{"compound": "trigonal Sn3S2Se4", "space_group": "P-3m1", "system": "P substitutional on S, doped with 25% phosphorus", "method": "r2SCAN+D3(BJ)", "computed highest occupied to lowest unoccupied eigenvalue gap [eV]": 0.000}
{"compound": "orthorhombic AlAuLa", "space_group": "Imm2", "system": "neutral vacancy on the La sublattice (12-fold site), vs. pure elements, 24 atoms/cell", "method": "PBEsol", "E_form [eV]": 3.0}
{"compound": "tetragonal In3Sc2Sr (101)", "space_group": "P4/mmm", "system": "13.8 Å thick film", "method": "LDA", "workfunction [eV]": 3.0}
{"compound": "triclinic Zn2Cd4S3Te3", "space_group": "P1", "method": "LDA", "computed highest occupied to lowest unoccupied eigenvalue gap [eV]": 0.031}
{"compound": "MgYNiCu", "space_group": "F-43m", "method": "r2SCAN", "computed band gap [eV]": 0.0}
{"compound": "barytocalcite Ba0.5Ca0.5CO3", "system": "Si substitutional on C (site 2 of 2), sublattice concentration 1/8", "method": "HSE06", "remark": "doubtful: the cells may differ in a second way, such as a distortion that only some of them made, so their differences needn't come from the stated change", "average distance from the dopant site to its 3 nearest neighbors [angstrom]": 1.591}
{"compound": "monoclinic Al4Ga4N7P", "space_group": "Cm", "system": "neutral vacancy on the N sublattice (site 2 of 7), vs. pure elements, 32 atoms/cell", "method": "PBEsol", "E_form [eV]": 3.8}
{"compound": "tetragonal Pt6CrMn", "space_group": "P4/mmm", "method": "PBEsol", "magnetic moment per atom [Bohr magnetons per atom]": 0.8}